Compound	Case	Method	Remark	Result
reaction RuCp2* + H* → Ru(Cp)* + CpH* on Al/Ru-terminated RuAl(110)	-	harmonic transition-state theory on r2SCAN+rVV10//rev-vdW-DF2	the same calculation in rev-vdW-DF2 missed its lab check on barriers; the path may rise further; a lower path, on which other bonds change too, may exist; only an estimate, as no saddle converged; the slab's lower magnetic state isn't used	log10 of the forward rate constant in s⁻¹ at 200 °C, per site at unit coverages 1.4; log10 of the forward rate constant in s⁻¹ at 300 °C, per site at unit coverages 3.3; log10 of the forward rate constant in s⁻¹ at 400 °C, per site at unit coverages 4.6; log10 of the backward rate constant in site⁻¹ s⁻¹ at 300 °C and unit coverages -9.2
reaction Si3H8* → SiH3SiH2* + SiH3* on Si-terminated CoSi2(111) precovered with 1.3 iPr-amd per nm²	1.49 nm² cell, iPr-amd: N,N'-diisopropylacetamidinate	harmonic transition-state theory on r2SCAN+rVV10//rev-vdW-DF2	the same calculation in rev-vdW-DF2 missed its lab check on clean surfaces' barriers; a lower path, on which other bonds change too, may exist; only an estimate, as no saddle converged	log10 of the rate constant of the forward reaction in s⁻¹ at 200 °C 7.5; log10 of the rate constant of the forward reaction in s⁻¹ at 300 °C 8.2; log10 of the rate constant of the forward reaction in s⁻¹ at 400 °C 8.7; log10 of the backward rate constant in site⁻¹ s⁻¹ at 300 °C and unit coverages -5.6; log10 of the reactive sticking coefficient at 300 °C, neglecting site blocking by the layer -5.3
reaction AlH(CH3)2* → AlH(CH3)* + CH3* on Al/Ni-terminated NiAl(110) precovered with 3.0 (EtCp) per nm²	cell cross-section 1.64 nm^2	harmonic transition-state theory on optB88-vdW//rev-vdW-DF2	the same calculation in rev-vdW-DF2 missed its lab check on clean surfaces' barriers; the saddle has no imaginary mode on a rigid slab	log10 of the rate constant of the forward reaction in s⁻¹ at 200 °C 6.6; log10 of the rate constant of the forward reaction in s⁻¹ at 300 °C 7.7; log10 of the rate constant of the forward reaction in s⁻¹ at 400 °C 8.4
surface reaction cyclo[CCHCHCH(O)CHCH](ads) → cyclo[CCCHCH(O)CHCH](ads) + H(ads) on Ir(100)	-	harmonic transition-state theory on optB88-vdW//rev-vdW-DF2	the same calculation in rev-vdW-DF2 missed its lab check on barriers	log10 of the rate constant of the forward reaction in s⁻¹ at 200 °C 8.0; log10 of the rate constant of the forward reaction in s⁻¹ at 300 °C 9.0; log10 of the rate constant of the forward reaction in s⁻¹ at 400 °C 9.6; log10 of the backward rate constant in site⁻¹ s⁻¹ at 300 °C and unit coverages 7.7